| Compound | Space group | System | Method | Remark | Result |
|---|---|---|---|---|---|
| copper manganese gallium selenide Cu₂MnGaSe₄ | I4̄2m | neutral vacancy on the gallium sublattice, 32-atom simulation cell, with respect to the elemental phases | LDA | doubtful: it includes the strain energy of another functional's geometry | formation energy E_f 2.66 eV |
| B2Al8P2Sb7As | Pm | - | MACE-MPA-0 (machine-learned potential) | - | bulk modulus B_0 65 GPa |
| InCrBF₆ | P1 | copper dopant on a chromium site, 1 in every 4 substituted | RS-DDH | doubtful | calculated maximum bandgap in the neighbourhood of the Fermi energy 2.639 eV |
| Fe-Ni compound FeNi₅ | Amm2 | gold dopant on an iron site, 1 in every 6 substituted | PBEsol | - | DOS within ~0.4 eV of E_F 1.238 states/eV per atom; DOS spin polarization near E_F -60.72 %; M_tot per cell 31.85 μB; maximum site-projected spin moment 2.686 μB |